formula  space group  system  functional  calculated energy band gap [eV]
MnIn2TiO6  P-6m2, #187  uniaxially strained by -3% along [11-20]  revPBE  0.0